Simulation summary

With rSCAN, we obtain for ReMoWS9 (space group P3m1) an enthalpy of formation of 0.0 eV atom⁻¹.
With PET-OMat-S (machine-learned potential), we obtain for Hg2ZnTe3 (space group C2) an enthalpy of formation of -0.2 eV atom⁻¹.
With DFT-PBEsol, we obtain for ordered Cd0.2Hg0.8S (space group R3m) an enthalpy of formation of -0.3 eV atom⁻¹.
Calculations on Th2AlH4 (space group I4/mcm) with DFT-r2SCAN yield an enthalpy of formation of -0.5 eV atom⁻¹.
With rSCAN, we obtain for RuNiSi (space group F-43m) an enthalpy of formation of 0.1 eV atom⁻¹.
With revTPSS, we obtain for Al2O2Te (space group I4/mmm) (remark: doubtful: it includes the strain energy of another functional's geometry) an enthalpy of formation of -1.8 eV atom⁻¹.
With PET-MAD-S 1.6 (machine-learned potential), we obtain for BAlAsSb (space group Pmm2) an enthalpy of formation of 0.1 eV atom⁻¹.
With revPBE, we obtain for ordered Ca0.5Sr0.5ZrO3 (space group Amm2) (remark: doubtful: it includes the strain energy of another functional's geometry) an enthalpy of formation of -3.0 eV atom⁻¹.
With DFT-PBE, we obtain for Mn8Fe5Ni3 (space group P4/mmm) an enthalpy of formation of 0.1 eV atom⁻¹.
With SevenNet-0 (machine-learned potential), we obtain for Co4NiSi10 (space group R-3m) an enthalpy of formation of -0.5 eV atom⁻¹.
With DFT-r2SCAN, we obtain for Nb3W3C2N4 (space group Cm) an enthalpy of formation of -0.7 eV atom⁻¹.
With DFT-PBE, we obtain for In2Ga4AlAs7 (space group Imm2) (remark: doubtful: it includes the strain energy of another functional's geometry) an enthalpy of formation of -0.3 eV atom⁻¹.
With MACE-MPA-0+D3(BJ) (machine-learned potential), we obtain for GaInO3 (space group R-3) an enthalpy of formation of -1.9 eV atom⁻¹.
With PET-OMat-S (machine-learned potential), we obtain for Nb4CN3 (space group P3m1) (P3m1-type order, 12% pairs of dissimilar atoms) an enthalpy of formation of -0.8 eV atom⁻¹.
Calculations on NaLaZr2O6 (space group Amm2) with DFT-PBE (remark: doubtful: the cell isn't fully relaxed) yield an enthalpy of formation of -3.1 eV atom⁻¹.
With DFT-PBEsol, we obtain for TiMo2NbSi4 (space group Pmm2) an enthalpy of formation of -0.4 eV atom⁻¹.